Calculated properties

[DFT (r2SCAN)] Ti2FeIr (Fm-3m): second-order elastic constant C11 = 308 GPa, second-order elastic constant C12 = 134 GPa, second-order elastic constant C44 = 84.0 GPa
[r2SCAN+rVV10] FrRaNbS4 (P2_1/m): 4d orbital population per Nb atom (occupied states) = 3.9, 3p orbital population per S atom (occupied states) = 4.8, occupied S 3p band center relative to the valence band maximum = -1.54 eV
[DFT (r2SCAN)] Pt3Cu3In2 (Pmmm): 5d orbital population per Pt atom (occupied states) = 9.1, centroid of the occupied Pt 5d PDOS (E_F = 0) = -3.44 eV, 3d orbital population per Cu atom (occupied states) = 9.7, centroid of the occupied Cu 3d PDOS (E_F = 0) = -2.94 eV, 5s orbital population per In atom (occupied states) = 1.2, centroid of the occupied In 5s PDOS (E_F = 0) = -6.65 eV
[DFT (r2SCAN)] NiIn10S10 (Pbam): ⟨q_Bader⟩(Ni) = -0.62 e, ⟨q_Bader⟩(In) = 1.03 e, ⟨q_Bader⟩(S) = -0.97 e
[r2SCAN+SOC] Rb2NaAl3F12 (P21/m): spin splitting ΔE_VB = 0.00 meV, valence-band linear Rashba/Dresselhaus spin-splitting coefficient = 0.00 eV Å, conduction-band spin splitting Δ_c = 0.00 meV, k-linear conduction-band spin-splitting coefficient = 0.00 eV Å
[DFT (r2SCAN)] In7Sn2 (P-31m): unscreened Drude plasma energy = 9.22 eV, plasmonic quality factor −ε_1/ε_2 at 633 nm = 2.2, absorptance averaged over the solar spectrum in the opaque limit = 11 %, fraction of daylight transmitted by a 10-nm-thick film = 13 %, average interband dielectric loss factor ε″ over the 800–2500 nm band = 46
[DFT (r2SCAN)] TaRuPtCu (F-43m): unscreened Drude plasma energy = 2.77 eV, energy of the lowest plasmon mode = 15.18 eV, absorptance averaged over the solar spectrum in the opaque limit = 43 %, fraction of daylight transmitted by a 10-nm-thick film = 20 %, average interband dielectric loss factor ε″ over the 800–2500 nm band = 42
[DFT (r2SCAN)] Ca2Co2SiC (Immm): average interband dielectric loss factor ε″ over the 800–2500 nm band = 17
[r2SCAN+rVV10] C4H9NO (P2_1/c): E(VB) − E(VB−1) = 0.00 eV
[r2SCAN shifted to the HSE06 gap] KNaBeF4 (P2_1/m): energy at which direct absorption first reaches 1 per micrometre = 9.67 eV, calculated absorption onset energy minus bandgap = 0.28 eV, energy at which direct absorption first reaches 10 per micrometre = 10.22 eV, α_direct at λ = 589 nm = 0.00 per μm, η_max of an ideal 0.5 μm thick solar cell (direct transitions only) = 0.0 %
[DFT (r2SCAN)] ordered Hf0.25Zr0.75Fe2 (R3m): density of states at the Fermi level with spin-orbit coupling = 0.58 per eV per atom, binding energy per atom relative to free atoms (SOC included) = 5.18 eV atom⁻¹
[r2SCAN+rVV10] C13H15NO3 (P-1): ⟨q_Bader⟩(C) = 0.29 e, ⟨q_Bader⟩(H) = 0.08 e, ⟨q_Bader⟩(O) = -1.21 e, ⟨q_Bader⟩(N) = -1.36 e
[DFT (r2SCAN)] Zr3Pd4 (R-3): ΔH_f = -0.72 eV atom⁻¹
[r2SCAN+rVV10] AuAlSe2 (C2): calculated minimum vertical gap between the valence and conduction bands = 2.22 eV, calculated SOC-corrected band gap = 1.99 eV
[r2SCAN+rVV10] MnMoS4 (manganese tetrathiomolybdate) (Cmm2): effective mass of electrons = 1.10 m_0
[r2SCAN+rVV10] InSbTe3 (P2_1/m): avg. Bader vol. (In) = 20.3 Å3, avg. Bader vol. (Sb) = 25.4 Å3, avg. Bader vol. (Te) = 38.7 Å3
[r2SCAN+rVV10] ordered Sn0.8Ge0.2Te (I4): V_zz at the Sn nucleus = -1.40 ×10²¹ V/m², Sn quadrupolar asymmetry parameter η_Q = 0.55, V_zz at the Ge nucleus = -3.27 ×10²¹ V/m², Ge quadrupolar asymmetry parameter η_Q = 0.00, modulus of the germanium nuclear quadrupole coupling e²Qq/h = 15.5 MHz, Ge NQR frequency ν_NQR (highest line) = 2.58 MHz
[r2SCAN+U+rVV10 shifted to the HSE06 gap] CoCrCl6 (C2): refractive index n for 589 nm light polarised normal to (001) = 2.09, refractive index n_b at 589 nm = 2.22, refractive index at 589 nm for light polarized at 3° to a = 2.22
[DFT (r2SCAN)] Mn3Fe2RhAs3 (Amm2): plasma frequency = 3.10 eV, rms Fermi velocity ⟨v_F²⟩^(1/2) = 3.72 ×10⁵ m/s, figure of merit ρ_0λ = 21.2 ×10⁻¹⁶ Ω m², minimum plasma frequency = 2.65 eV, largest principal value of ω_p = 3.59 eV, product of bulk resistivity and mean free path (ρ_0λ) along the optimal axis = 15.7 ×10⁻¹⁶ Ω m²
[r2SCAN+U+rVV10] RbZnCrCl6 (P312): distance between the nearest chromium and chlorine atoms = 2.36 Å, distance between the nearest zinc and chlorine atoms = 2.45 Å, distance between the nearest rubidium and chlorine atoms = 3.23 Å
[r2SCAN+SOC] Cu2MgTiS4 (I-42m): spin splitting ΔE_VB = 0.00 meV, conduction-band spin splitting Δ_c = 0.00 meV
[DFT (r2SCAN)] CdGaAlS4 (I-4): ab-plane effective electron mass = 0.24 m_0, effective mass of electrons along the crystallographic c axis = 0.34 m_0
[DFT (r2SCAN)] HgIr(PO4)2 (C2/m): Fermi-level DOS projected onto Hg 5d orbitals (per eV per Hg atom) = 0.006, Fermi-level DOS projected onto Ir 5d orbitals (per eV per Ir atom) = 1.40, Fermi-level DOS projected onto P 3p orbitals (per eV per P atom) = 0.013, Fermi-level DOS projected onto O 2p orbitals (per eV per O atom) = 0.11
[DFT (r2SCAN)] TlCuPaS3 (Cmcm): distance between the nearest copper and sulfur atoms = 2.31 Å, distance between the nearest protactinium and sulfur atoms = 2.74 Å, distance between the nearest thallium and sulfur atoms = 3.28 Å
[r2SCAN+U] NaCoRhF6 (P312): valence band edge splitting ΔE_v between spin channels = 0.03 eV, absolute difference between majority- and minority-spin CBM energies = 0.00 eV
[DFT (r2SCAN)] Li2AgCl3 (Fdd2): calculated minimum vertical gap between the valence and conduction bands = 3.63 eV
[DFT (r2SCAN)] MgPd2Ag6 (C2/m): ΔH_f = -0.16 eV atom⁻¹
[DFT (r2SCAN)] CuTi5S10 (P-1): second-order elastic constant C24 = 6.2 GPa, second-order elastic constant C25 = -3.7 GPa, second-order elastic constant C26 = -3.0 GPa, second-order elastic constant C34 = 32.3 GPa, second-order elastic constant C35 = 6.7 GPa, second-order elastic constant C36 = -1.1 GPa
[r2SCAN+rVV10] Rb3Ac3NpS8 (R-3m): valence band effective density of states N_v at 300 K = 4.2e+19 cm^-3, valence-band separation E_v1 − E_v2 within the VBM spin channel = 0.07 eV, energy separation between the spin-up and spin-down valence-band maxima = 0.76 eV
[DFT (r2SCAN)] Ba2Pd3ZnSn4 (P-4m2): ⟨q_Bader⟩(Ba) = 1.27 e, ⟨q_Bader⟩(Pd) = -0.85 e, ⟨q_Bader⟩(Zn) = -0.06 e, ⟨q_Bader⟩(Sn) = 0.02 e
[DFT (r2SCAN)] Li2Mg2RuPdSn2 (P-4m2): distance between the nearest lithium and tin atoms = 2.74 Å, distance between the nearest ruthenium and tin atoms = 2.74 Å, distance between the nearest lithium and magnesium atoms = 2.78 Å, distance between the nearest magnesium and palladium atoms = 2.78 Å
[r2SCAN shifted to the HSE06 gap] Ho(CH3ON)2(HCO2)3 (C2) (remark: 4f levels left out): energy at which direct absorption first reaches 1 per micrometre = 6.49 eV, calculated absorption onset energy minus bandgap = 0.07 eV, energy at which direct absorption first reaches 10 per micrometre = 6.78 eV, α_direct at λ = 589 nm = 0.00 per μm, η_max of an ideal 0.5 μm thick solar cell (direct transitions only) = 0.0 %